| compound | case | theory | remark | C_Q (e²qQ/h) of ⁷¹Ga [MHz] |
|---|---|---|---|---|
| a-InGaZnO4 (cooling rate 270 K/ps) | Ga atom (bonded to 4 O; 3.30 Å from the defect) at an O vacancy holding one H (charge +1; as H on metal; the missing O was bonded to 2 In and 2 Zn; nearest metals Zn at 2.0 Å, Zn at 2.0 Å, In at 2.1 Å, Zn at 3.2 Å and Ga at 3.3 Å) | LAK on r2SCAN geometries | such values missed their lab check; a learned potential made the glass; includes a lasting rearrangement of the glass | -14.3 |